LaOI on BiBrTe was studied in r2SCAN+rVV10, where its binding energy between the layers equals 10.2 meV/Å^2, its van der Waals gap equals 3.80 Å and its interfacial dipole step ΔV equals -0.0640 eV.